RhMn in Pm-3m, cubic ((001) in-plane biaxial strain of +1%) was studied in MACE-MPA-0 (machine-learned potential), where its ΔE vs. the undeformed cell equals 2.014 meV per atom and its direction-averaged in-plane stress σip (positive for tension) equals 2.302 GPa.
Within LDA, MoWSi4 in P2, monoclinic ((001) in-plane biaxial strain of +3%) (remark: doubtful: it includes the strain energy of another functional's geometry) is found to have a ΔE vs. the undeformed cell of 38.82 meV per atom.
rutile (titania) ((001) in-plane biaxial strain of +1.5%) was studied in Buckingham (force field), where its ΔE vs. the undeformed cell equals 6.235 meV per atom and its direction-averaged in-plane stress σip (positive for tension) equals 6.434 GPa.
Co2Ru2TiTa in Imm2, orthorhombic ((010) in-plane biaxial strain of -1.5%) was studied in SevenNet-l3i5 (machine-learned potential), where its ΔE vs. the undeformed cell equals 5.174 meV per atom and its direction-averaged in-plane stress σip (positive for tension) equals -4.035 GPa.
Within PBE+D3(BJ), TiHf2Se6 in R-3, rhombohedral (uniaxial [11-20] strain of +1.2%) is found to have a ΔE vs. the undeformed cell of 0.943 meV per atom and an axial stress under uniaxial loading (tensile positive) of 1.231 GPa.
GaAlBi2 in P-4m2 (-1% uniaxial strain along [001]) was studied in PET-OMat-S+D3(BJ) (machine-learned potential), where its ΔE vs. the undeformed cell equals 0.345 meV per atom and its axial stress under uniaxial loading (tensile positive) equals -0.351 GPa.
Within GGA-PBEsol, HfZrO4 in P21 (+2.4% biaxial strain in the (001) plane, other dimensions held) (remark: doubtful) is found to have a ΔE vs. the undeformed cell of 19.76 meV per atom.
Within MACE-MPA-0 (machine-learned potential), RuTaO4 in P2_1/c, monoclinic (uniaxial [001] strain of +3.6%) is found to have a ΔE vs. the undeformed cell of 11.04 meV per atom and an axial stress under uniaxial loading (tensile positive) of 9.411 GPa.
Within PET-OMat-S (machine-learned potential), wurtzite aluminium phosphide in P6_3mc, hexagonal (uniaxial [11-20] strain of +3%) is found to have a ΔE vs. the undeformed cell of 6.934 meV per atom and an axial stress under uniaxial loading (tensile positive) of 3.489 GPa.
Within PET-OMat-S (machine-learned potential), a 2D form of TaZrSe4 (biaxial strain ε∥ = +3.2%) is found to have a ΔE vs. the undeformed cell of 19.52 meV per atom and an avg. in-plane σ2D (tension > 0) of 2.366 N/m.
cubic BZO in Pm-3m, cubic ((110) in-plane biaxial strain of +2%) was studied in GGA-PBEsol, where its ΔE vs. the undeformed cell equals 10.79 meV per atom and its direction-averaged in-plane stress σip (positive for tension) equals 5.902 GPa.
SnGe3 in P-3m1, trigonal ((0001) in-plane biaxial strain of -0.8%) was studied in PET-OMat-S (machine-learned potential), where its ΔE vs. the undeformed cell equals 1.294 meV per atom and its direction-averaged in-plane stress σip (positive for tension) equals -0.970 GPa.
PtTi3Si4 in P2_1/m, monoclinic (uniaxial [100] strain of +1.2%) was studied in PET-MAD-S 1.6 (machine-learned potential), where its ΔE vs. the undeformed cell equals 0.747 meV per atom and its axial stress under uniaxial loading (tensile positive) equals 1.371 GPa.
WMoSe4 in P-6m2 (+2.4% biaxial strain in the (0001) plane) was studied in PET-MAD-S 1.6+D3(BJ) (machine-learned potential), where its ΔE vs. the undeformed cell equals 14.70 meV per atom and its direction-averaged in-plane stress σip (positive for tension) equals 4.596 GPa.
Within PET-OMat-S (machine-learned potential), NiCoFe2 in P4/mmm, tetragonal ((001) in-plane biaxial strain of +2%) is found to have a ΔE vs. the undeformed cell of 6.516 meV per atom and a direction-averaged in-plane stress σip (positive for tension) of 4.747 GPa.
A 2D form of niobium dioxide (biaxial strain ε∥ = -0.5%) was studied in PET-OMAD-S (machine-learned potential), where its ΔE vs. the undeformed cell equals 1.013 meV per atom and its avg. in-plane σ2D (tension > 0) equals -1.314 N/m.
Within CHGNet 0.3.0 (machine-learned potential), calcium metatantalate in P4_2/mnm, tetragonal ((100) in-plane biaxial strain of +1.6%) is found to have a ΔE vs. the undeformed cell of 4.167 meV per atom and a direction-averaged in-plane stress σip (positive for tension) of 3.279 GPa.
Within PET-OMat-S (machine-learned potential), TiWO4 in Cmmm, orthorhombic ((010) in-plane biaxial strain of -2%) (remark: doubtful: it relaxed to a cell whose proportions differ from the given one's by over 8%) is found to have a ΔE vs. the undeformed cell of 14.13 meV per atom and a direction-averaged in-plane stress σip (positive for tension) of -10.48 GPa.
Within GGA-PBE, Al2ScN3 in P6_3mc, hexagonal ([1-100]–[11-20] shear strain: +2.25%) is found to have a ΔE vs. the undeformed cell of 1.720 meV per atom and a shearing stress (τ) of 2.055 GPa.
GaAlAs2 in P-4m2 (-4.5% biaxial strain in the (001) plane) was studied in GGA-PBEsol, where its ΔE vs. the undeformed cell equals 35.84 meV per atom and its direction-averaged in-plane stress σip (positive for tension) equals -5.862 GPa.
Within MACE-MPA-0 (machine-learned potential), Cd2SSe in P4/mmm, tetragonal (uniaxial [001] strain of +0.8%) is found to have a ΔE vs. the undeformed cell of 0.371 meV per atom and an axial stress under uniaxial loading (tensile positive) of 0.658 GPa.
Within PET-OMAD-S (machine-learned potential), K3TaO8 in I-42m (+0.8% biaxial strain in the (001) plane) is found to have a ΔE vs. the undeformed cell of 0.598 meV per atom and a direction-averaged in-plane stress σip (positive for tension) of 0.785 GPa.
Within EAM (force field), Pd3Co11 in P3m1, trigonal ((0001) in-plane biaxial strain of -2.4%) is found to have a ΔE vs. the undeformed cell of 14.87 meV per atom and a direction-averaged in-plane stress σip (positive for tension) of -8.690 GPa.
Ti3ZrSe8 in P-4m2, tetragonal ((100) in-plane biaxial strain of +1%) was studied in MACE-MPA-0 (machine-learned potential), where its ΔE vs. the undeformed cell equals 0.721 meV per atom and its direction-averaged in-plane stress σip (positive for tension) equals 0.457 GPa.